{"formula": "reaction Ir(EtCp)* → Ir* + (EtCp)* on Al/Ir-terminated IrAl(110)", "xc": "rev-vdW-DF2", "remark": "this method puts whole depositions too far uphill", "ΔE_r (each adsorbed species calculated separately) [eV]": 1.04}
{"formula": "zinc-blende SiC", "case": "complex of the C vacancy and the C vacancy (VC–VC), 3C polytype, charge +1, spin 1/2, about Cs symmetry, nucleus: Si with 4 C at 1.88 to 1.92 Å, 3.1 Å from the atom with the most spin, mean of 2 alike", "xc": "HSE06", "atomic spin population (Voronoi partitioning) [electrons]": 0.005, "s contribution to the site's PAW-sphere spin magnetisation [electrons]": 0.001, "N_p↑ − N_p↓ in the atom's PAW sphere [electrons]": 0.002, "d-orbital spin population in the atom's PAW sphere [electrons]": 0.001}
{"formula": "Al vacancy on Li-terminated L12 Al3Li(100)", "case": "top atoms shifted to the lowest form found in the cut's own cell", "xc": "RPBE + transition-state theory with r2SCAN vibrations", "remark": "the same calculation in r2SCAN missed its lab check on pure metals' adatoms; this form of the face wouldn't be stable in equilibrium", "log10 of the defect diffusion coefficient in cm²/s at 300 °C": -6.7}
{"formula": "Ir(Me-amd)(CO)2 adsorbed on Ir(111)", "case": "Me-amd: N,N'-dimethylacetamidinate", "xc": "RPBE//rev-vdW-DF2", "remark": "the same calculation in rev-vdW-DF2 missed its lab check", "adsorption energy (negative values indicate binding) [eV]": -1.46, "formation energy referenced to solid Ir and gas-phase CH4, NH3, H2O and H2 [eV]": 8.23}
{"formula": "V_O defect in amorphous InGaZnO4 with a low density of 5.53 g/cm³", "case": "168-atom sample no. 1, Fermi level at the conduction band minimum, against ½O2", "xc": "HSE06 (relaxed in HSE06)", "remark": "a learned potential made the glass; not checked against measurements", "defect formation energy at the lowest-energy site, q = +2 [eV]": 2.51, "defect formation energy at the lowest-energy site, q = 0 [eV]": 2.53}
{"formula": "sapphire (Al2O3)", "case": "C substitutional on O (CO), charge -1, spin 1/2, about C2 symmetry, nucleus: Al with 6 O at 1.86 to 1.96 Å, 4.67 Å from the atom with the most spin, mean of 2 alike", "xc": "DD-PBE0 on HSE06 geometries", "quadrupole coupling constant C_Q(²⁷Al) [MHz]": 1.71, "atomic spin population (Voronoi partitioning) [electrons]": 0.003}
{"formula": "ScAl", "sg": "Pm-3m", "case": "Sc on Al's site paired with interstitial Al, lowest such form found", "xc": "RPBE + dilute-defect thermodynamics", "remark": "not checked against measurements", "apparent activation energy of defect formation at 300 °C in the perfectly stoichiometric compound [eV]": 3.41, "effective formation energy at 300 °C with 0.2 at.% excess Al [eV]": 3.93, "effective formation energy at 300 °C with 0.2 at.% excess Sc [eV]": 3.06}
{"formula": "amorphous phase of In-Ga-Zn-O with 2:1:1 cation stoichiometry", "case": "Zn atom (bonded to 5 O; 2.45 Å from the defect) at interstitial H (charge -1; as a hydroxyl; nearest metals Ga at 2.3 Å, Zn at 2.5 Å, In at 2.7 Å, In at 2.8 Å and Zn at 2.8 Å)", "xc": "r2SCAN", "remark": "such values missed their lab check; a learned potential made the glass; it may ionize in a larger cell; metals trap two of the electrons, and in HSE06 such forms are almost never as stable as charge +1; includes a lasting rearrangement of the glass", "⁶⁷Zn quadrupole coupling C_Q (eQV_zz/h) [MHz]": -10.8, "EFG asymmetry parameter η": 0.77}
{"formula": "clean (110) facet of W", "case": "HfCl4 adsorbed on a full inhibitor layer of benzaldehyde (bound by benzaldehyde → C7H5O* + ½ H2; 2.0 per nm²), less one molecule per cell,, 1.48 nm² cell, gas at 10 Pa", "xc": "transition-state theory on optB88-vdW//r2SCAN+rVV10", "remark": "not checked against measurements; with estimated vibrations", "common logarithm of the fraction of sites occupied by the intact molecule at equilibrium at 250 °C, disregarding reactions": 0.0}
{"formula": "H atom transfer from adsorbed CH3C(CH3)NCHC to the Si-terminated NiSi2(111) surface, leaving CH3C(CH2)NCHC*", "xc": "harmonic transition-state theory on optB88-vdW//rev-vdW-DF2", "remark": "the same calculation in rev-vdW-DF2 missed its lab check on barriers", "log10(k_1/s⁻¹), forward step, T = 200 °C": 7.3, "log10(k_1/s⁻¹), forward step, T = 300 °C": 8.1, "log10(k_1/s⁻¹), forward step, T = 400 °C": 8.7, "300 °C reverse rate constant per site at unit coverages, log10(k/s⁻¹)": 8.0}
{"formula": "Al", "sg": "Fm-3m", "case": "substitutional-interstitial Mo-O pair (Mo on the Al site), 108-site supercell, 2.19 Å apart, sharing no host neighbours, O beside 3 Al", "xc": "r2SCAN", "excess relaxation volume of the pair over the two separated defects combined [Å3]": 3.0, "largest displacement among the host lattice atoms [Å]": 0.14, "QTAIM atomic charge q(Mo) [e]": -1.97, "d_min(Mo-Al) [Å]": 2.64, "displacement of Mo from the ideal lattice site [Å]": 0.25, "QTAIM atomic charge q(O) [e]": -1.75}
{"formula": "tetragonal (P42/nmc) Hf0.5Zr0.5O2 co-doped with 12.5 at.% In and 12.5 at.% Ta (cation basis)", "case": "stress-free, one quasi-random Hf12Zr12In4Ta4O64 cell", "xc": "LDA", "remark": "the same calculation in r2SCAN+rVV10 missed its lab check", "energy above the polar orthorhombic phase (Pca2_1) [meV per formula unit]": 37.9}
{"formula": "CoCp(CO)2 adsorbed on hydroxylated anatase TiO2(001), with 4.7 terminal OH per nm²", "case": "coverage 0.78 per nm², intact", "xc": "r2SCAN+rVV10", "remark": "not checked against measurements; the real surface's reconstruction is left out", "E_ads (negative for stable adsorption) [eV]": -0.81}
{"formula": "Ru", "sg": "P63/mmc", "case": "adsorbed F* on the (0001) facet, unreconstructed, with the A step (close-packed, with a square microfacet), on the vicinal (01-19) surface with terraces 10.5 Å wide on average, between A and B steps in turn, one F per 8.1 Å of step, with F in the terrace's middle, in an fcc hollow, bonded to 3 Ru of the terrace", "xc": "PBEsol", "z − z(unrelaxed terrace) [Å]": 1.57, "d_min(F-Ru) [Å]": 2.23}
{"formula": "Pt", "sg": "Fm-3m", "case": "adsorbed S* on the (111) facet, unreconstructed, with the A step (close-packed, with a square microfacet), on the vicinal (557) surface with terraces 13.6 Å wide, one S per 8.3 Å of step, with S in the terrace's middle, in an hcp hollow, bonded to 3 Pt of the terrace", "xc": "PBEsol", "z − z(unrelaxed terrace) [Å]": 1.64, "d_min(S-Pt) [Å]": 2.25}
{"formula": "gaseous tris(acetylacetonato)rhodium (Rh(acac)3)", "case": "C atom (bonded to O and 2 C; one of 6 alike), isolated molecule", "xc": "RPBE ΔSCF on r2SCAN+rVV10 geometries", "remark": "its lab check passed, but lacked some of these elements", "vacuum-referenced C 1s core-level binding energy calibrated against one experimental peak [eV]": 291.41, "C 1s core-level shift with respect to C bound to 4 H atoms in gaseous CH4 [eV]": 0.57}